DFT results

Within transition-state theory with Eckart tunneling on PBE0-D3(BJ)//ωB97X-D3(BJ), the gas-phase reaction Hf(CH3O)(MeCp)2(CH3) + SiH3OH → Hf(OSiH3)(MeCp)2(CH3) + CH3OH (second reactant: a molecular model of a lone silanol, in its smallest model; surface modeled: silica) (remark: not checked against measurements; overstated, as the saddle lies below the reactants) is found to have a common logarithm of the high-pressure limiting rate coefficient in cm³ molecule⁻¹ s⁻¹ at 100 °C of -15.1, a common logarithm of the high-pressure limiting rate coefficient in cm³ molecule⁻¹ s⁻¹ at 200 °C of -15.3, a common logarithm of the high-pressure limiting rate coefficient in cm³ molecule⁻¹ s⁻¹ at 300 °C of -15.4 and a common logarithm of the high-pressure limiting rate coefficient in cm³ molecule⁻¹ s⁻¹ at 400 °C of -15.5.

Within transition-state theory with Eckart tunneling on PBE0-D3(BJ)//ωB97X-D3(BJ), the gas-phase ligand exchange MoH2Cp2 + AlI3 → MoHCp2I + AlHI2 (remark: not checked against measurements; the pair may be trapped as a complex) is found to have a common logarithm of the high-pressure limiting rate coefficient in cm³ molecule⁻¹ s⁻¹ at 100 °C of -17.7, a common logarithm of the high-pressure limiting rate coefficient in cm³ molecule⁻¹ s⁻¹ at 200 °C of -17.4, a common logarithm of the high-pressure limiting rate coefficient in cm³ molecule⁻¹ s⁻¹ at 300 °C of -17.2 and a common logarithm of the high-pressure limiting rate coefficient in cm³ molecule⁻¹ s⁻¹ at 400 °C of -17.0.

the bimolecular gas-phase exchange SiF₄ + Zn(C₂H₅)₂ → SiF₃CH₂CH₃ + Zn(C₂H₅)F was studied in transition-state theory with Eckart tunneling on ωB97M-V//ωB97X-D3(BJ) (remark: not checked against measurements), where its common logarithm of the high-pressure limiting rate coefficient in cm³ molecule⁻¹ s⁻¹ at 100 °C equals -25.7, its common logarithm of the high-pressure limiting rate coefficient in cm³ molecule⁻¹ s⁻¹ at 200 °C equals -23.4, its common logarithm of the high-pressure limiting rate coefficient in cm³ molecule⁻¹ s⁻¹ at 300 °C equals -21.9 and its common logarithm of the high-pressure limiting rate coefficient in cm³ molecule⁻¹ s⁻¹ at 400 °C equals -20.8.

Within transition-state theory with Eckart tunneling on r2SCAN-D4//ωB97X-D3(BJ), the gas-phase reaction Si(CH3)3(N(CH3)2) + cyclo[NHSiH2NHSiH2] → Si(CH3)3(cyclo[NSiH2NHSiH2]) + HN(CH3)2 (second reactant: a molecular model of a silazane ring of two Si; surface modeled: silicon nitride) (remark: not checked against measurements; a structure keeps a stray imaginary mode) is found to have a common logarithm of the high-pressure limiting rate coefficient in cm³ molecule⁻¹ s⁻¹ at 100 °C of -30.6, a common logarithm of the high-pressure limiting rate coefficient in cm³ molecule⁻¹ s⁻¹ at 200 °C of -27.6, a common logarithm of the high-pressure limiting rate coefficient in cm³ molecule⁻¹ s⁻¹ at 300 °C of -25.5 and a common logarithm of the high-pressure limiting rate coefficient in cm³ molecule⁻¹ s⁻¹ at 400 °C of -24.1.

Within transition-state theory with Eckart tunneling on ωB97M-V//ωB97X-D3(BJ), the gas-phase formation of IrF₅I and HF from IrF₆ and HI by protonolysis (remark: this method missed its lab check on rates; overstated, as the saddle lies below the reactants; strong spin-orbit coupling is left out) is found to have a common logarithm of the high-pressure limiting rate coefficient in cm³ molecule⁻¹ s⁻¹ at 100 °C of -11.6, a common logarithm of the high-pressure limiting rate coefficient in cm³ molecule⁻¹ s⁻¹ at 200 °C of -11.5, a common logarithm of the high-pressure limiting rate coefficient in cm³ molecule⁻¹ s⁻¹ at 300 °C of -11.5 and a common logarithm of the high-pressure limiting rate coefficient in cm³ molecule⁻¹ s⁻¹ at 400 °C of -11.4.

the gas-phase formation of W(CH₃O)F₅ and HF from WF₆ and CH₃OH by protonolysis was studied in transition-state theory with Eckart tunneling on r2SCAN-D4//ωB97X-D3(BJ) (remark: the same calculation in ωB97M-V missed its lab check on rates), where its common logarithm of the high-pressure limiting rate coefficient in cm³ molecule⁻¹ s⁻¹ at 100 °C equals -20.1, its common logarithm of the high-pressure limiting rate coefficient in cm³ molecule⁻¹ s⁻¹ at 200 °C equals -18.8, its common logarithm of the high-pressure limiting rate coefficient in cm³ molecule⁻¹ s⁻¹ at 300 °C equals -17.9 and its common logarithm of the high-pressure limiting rate coefficient in cm³ molecule⁻¹ s⁻¹ at 400 °C equals -17.2.

Within transition-state theory with Eckart tunneling on CCSD(T)//ωB97X-D3(BJ), the gas-phase ligand exchange In(CH3)3 + SiH2I2 → In(CH3)2I + SiH2ICH3 (remark: not checked against measurements; its basis overbinds saddles with such heavy atoms, so the barrier is probably too low) is found to have a common logarithm of the high-pressure limiting rate coefficient in cm³ molecule⁻¹ s⁻¹ at 100 °C of -24.6, a common logarithm of the high-pressure limiting rate coefficient in cm³ molecule⁻¹ s⁻¹ at 200 °C of -22.7, a common logarithm of the high-pressure limiting rate coefficient in cm³ molecule⁻¹ s⁻¹ at 300 °C of -21.5 and a common logarithm of the high-pressure limiting rate coefficient in cm³ molecule⁻¹ s⁻¹ at 400 °C of -20.6.

Within transition-state theory with Eckart tunneling on PW6B95-D3(BJ)//ωB97X-D3(BJ), the gas-phase reaction Hf(MeCp)2(CH3)2 + HOSiH2OSiH2OH → Hf(OSiH2OSiH2OH)(MeCp)2(CH3) + CH4 (second reactant: a molecular model of a pair of neighbouring silanols; surface modeled: silica) (remark: not checked against measurements; a proton relay through the neighboring OH wasn't searched, and can be far lower; overstated, as the saddle lies below the reactants) is found to have a common logarithm of the high-pressure limiting rate coefficient in cm³ molecule⁻¹ s⁻¹ at 100 °C of -16.4, a common logarithm of the high-pressure limiting rate coefficient in cm³ molecule⁻¹ s⁻¹ at 200 °C of -16.7, a common logarithm of the high-pressure limiting rate coefficient in cm³ molecule⁻¹ s⁻¹ at 300 °C of -16.9 and a common logarithm of the high-pressure limiting rate coefficient in cm³ molecule⁻¹ s⁻¹ at 400 °C of -17.1.